Si-I, Zn_{Si} center, charge -1, spin 1/2, about Cs symmetry by PBEsol on HSE06 geometries => total silicon spin population 0.91 electrons, total zinc spin population 0.09 electrons